AgGaTe2 in I-42d, +0.5% biaxial strain in the (001) plane
functional: DFT-PBEsol
remark: doubtful: the gap is so narrow that the bands may be inverted
directional harmonic mean hole mass ⟨1/mh*⟩⁻¹: 0.075 m₀

BiTiBaNaO6 in F-43m, biaxially strained by +0.5% in the (001) plane
functional: DFT-r2SCAN
volume: 13 Å³/atom